First-principles data

r2SCAN on HSE06 geometries predicts that a Hf–P defect pair (Hf_Ge–P_Ge) in α-quartz GeO₂ (defect charge 0, electron spin 1/2, point symmetry ~C1) (remark: this charge is never the stable one) has a net spin on all the Ge atoms of 0.54 electrons, a net spin on all the Hf atoms of 0.01 electrons, a net spin on all the O atoms of 0.45 electrons and a net spin on all the P atoms of 0.00 electrons.